Calculations on hexagonal NaLiS2 in P63/mmc with RPBE yield a mean electron effective mass of 0.42 m_e. Calculations on rhombohedral H2TaNbO6 in R3 with GGA-PBE yield a mean electron effective mass of 0.72 m_e. Calculations on Zn3O2S in Imm2 with GGA-PBEsol yield a mean electron effective mass of 0.11 m_e. With r²SCAN, we obtain for ZnSnO2 in P4mm a mean electron effective mass of 0.53 m_e.